First-principles data

PBEsol run on zinc-blende GaN in F-43m, (110) surface, 14.6 Å film finished: average nearest-neighbor distance = 1.919 Å, height difference between the highest and lowest nuclei in the film = 12.79 Å, minimum interatomic distance = 1.844 Å
PBE run on rhombohedral Co1 Ni1 Si4(11-20) slab in R-3m, 7.6 Å slab finished: average nearest-neighbor distance = 2.322 Å, height difference between the highest and lowest nuclei in the film = 5.844 Å, minimum interatomic distance = 2.293 Å
PBEsol run on monoclinic Ga2 N5 Sc3(100) slab in C2/m, 4.5 Å slab finished: average nearest-neighbor distance = 1.961 Å, height difference between the highest and lowest nuclei in the film = 3.309 Å, minimum interatomic distance = 1.858 Å
PBE run on trigonal Hf1 O6 Ta2(10-10) slab in P-3m1, 6.3 Å slab finished: average nearest-neighbor distance = 1.994 Å, height difference between the highest and lowest nuclei in the film = 5.894 Å, minimum interatomic distance = 1.908 Å
PBEsol run on monoclinic As2 In2 Mo1 W1(100) slab in C2/m, 14.0 Å slab finished: average nearest-neighbor distance = 2.664 Å, height difference between the highest and lowest nuclei in the film = 15.12 Å, minimum interatomic distance = 2.548 Å
PBE run on Al1 Ga1 O3, (0001)-oriented film, ≈9 Å thick, Ga → Bi substitution at the outermost Ga sites finished: average nearest-neighbor distance = 1.915 Å, separation of the outermost nuclei along the surface normal = 8.694 Å, minimum distance d_min from a substitution site to any atom in the rest of the slab = 2.084 Å
PBEsol run on Cu2SnS3 in Cc, (010) surface, 17.1 Å film finished: average nearest-neighbor distance = 2.280 Å, height difference between the highest and lowest nuclei in the film = 15.59 Å, minimum interatomic distance = 2.190 Å
PBE+D3(BJ) run on SnPtS2Se2 in Pm, sheet, 3 layers finished: average nearest-neighbor distance = 2.479 Å, separation of the outermost nuclei along the surface normal = 13.71 Å, mean interlayer spacing ⟨d⟩ = 5.393 Å
PBE run on orthorhombic In1 Ni2 Sb1(100) slab in Pmn21, 7.7 Å slab finished: average nearest-neighbor distance = 2.554 Å, height difference between the highest and lowest nuclei in the film = 6.062 Å, minimum interatomic distance = 2.537 Å
PBE run on In2S3 in R-3c, (10-11) surface, 8.2 Å film finished: average nearest-neighbor distance = 2.571 Å, height difference between the highest and lowest nuclei in the film = 5.999 Å, minimum interatomic distance = 2.541 Å
r2SCAN run on rhombohedral Hg2 Se1 Te1(11-20) slab in R3m, 4.6 Å slab finished: average nearest-neighbor distance = 2.650 Å, height difference between the highest and lowest nuclei in the film = 2.975 Å, minimum interatomic distance = 2.597 Å
PBEsol run on Ge3Si2C in Cm, (010) surface, 5.4 Å film finished: average nearest-neighbor distance = 2.082 Å, height difference between the highest and lowest nuclei in the film = 4.677 Å, minimum interatomic distance = 1.808 Å